Simulation summary

LAK predicts that orthorhombic SnPd has a N(E) within ~0.2 eV of E_F of 0.219 states/eV per atom. HSEsol gives a sheet of GeSnS2Se2 (+2.4% uniaxial strain along a shortest lattice vector) an ionization potential of 6.74 eV. LDA predicts that NbMoS4 (P-6m2) (+2% biaxial strain in the (0001) plane) has a D(E_F) of 0.452 states/eV per atom, an energy difference ΔE with respect to the unstrained lattice of 11.34 meV/atom and an average of the two in-plane principal stresses (tension taken as positive) of 5.108 GPa. PBE predicts that a two-dimensional structure of GeSe (germanium monoselenide) has an ionization potential of 4.69 eV. PBE predicts that cubic perovskite MoBaO3 (Pm-3m) (remark: without LO-TO splitting) has a highest phonon wavenumber at q = 0 (without LO–TO splitting) of 512 1/cm. r2SCAN gives NbTa2SbO10 (Pmm2) an effective mass of electrons of 0.58 mₑ. PBE predicts that a sheet of PtSSe (remark: doubtful) has an ionization potential of 6.35 eV. PBE gives Ge3CO8 (C2) (remark: doubtful: it includes the strain energy of another functional's geometry) an E_f of -1.35 eV/atom. PBE+U predicts that Eu2PbBi2 intermetallic (Ibam) has an E_f of -0.53 eV/atom. PBEsol gives ZnBe2N2 (zinc beryllium nitride) (P-3m1) a V/N of 7.7 Å^3/atom. r2SCAN gives Au2TiMoO6 (gold titanium molybdenum oxide) (P4/mmm) (remark: doubtful) a N(E) within ~0.2 eV of E_F of 0.203 states/eV per atom. PBE gives Al2PSb (R3m) (+0.5% biaxial strain in the (0001) plane) a unit cell dimension a of 4.160 angstrom, a unit-cell edge length c of 20.34 angstrom, a mass per unit volume of 3.377 g/cm3, a mean nearest-neighbour distance of 2.473 angstrom, a minimum first-shell distance around Al of 2.390 angstrom and a maximum distance from Al to its first-shell neighbors of 2.678 angstrom.